{"compound": "polar o-HfO2 (101) (bulk Pmn2_1, free-standing slab, 8 cation layers)", "system": "Miller indices based on a 3.4 × 5.1 × 3.8 Å unit cell, unpassivated, surfaces named according to the polarization before relaxation", "method": "r²SCAN on r²SCAN+rVV10 geometries", "remark": "not checked against measurements; the film left that phase as it relaxed, and what it became depends on the search", "excess energy per surface area (mean of both faces, relative to the crystal) [J/m²]": 1.692, "energy relative to the bulk monoclinic (P21/c) phase [meV per cation]": 470.0, "vacuum level at the polarization's positive face minus that at its negative face [eV]": 0.09}
{"compound": "free-standing (011) slab of nonpolar orthorhombic (Pbcn) ZrO2 with 8 cation layers", "system": "bare slab, Miller indices for a 5.0 × 5.6 × 5.2 Å cell", "method": "HSE06 on r²SCAN+rVV10 geometries", "remark": "not checked against measurements; the Pbcn crystal isn't quite a minimum; the film left that phase as it relaxed, and what it became depends on the search", "excess energy per surface area (mean of both faces, relative to the crystal) [J/m²]": 1.519, "energy relative to the bulk monoclinic (P21/c) phase [meV per cation]": 567.6, "magnitude of the difference between its faces' vacuum levels [eV]": 0.01}
{"compound": "a free-standing (101) film of 12 cation layers cut from polar orthorhombic (Pca21) Hf0.5Zr0.5O2", "system": "polar axis c, Hf and Zr in alternate planes, bare", "method": "r²SCAN on r²SCAN+rVV10 geometries", "remark": "not checked against measurements; includes the effect of the field from its faces' net charge; it may have no barrier to the lower form; only metastable", "excess energy per surface area (mean of both faces, relative to the crystal) [J/m²]": 2.059, "energy relative to the bulk monoclinic (P21/c) phase [meV per cation]": 448.8}